DFT results

When AgGaGeSe$_{4}$ in I$\bar{4}$ is calculated with TASK, the TASK-calculated energy separation between the lowest direct gap and the fundamental gap is 0.11 eV.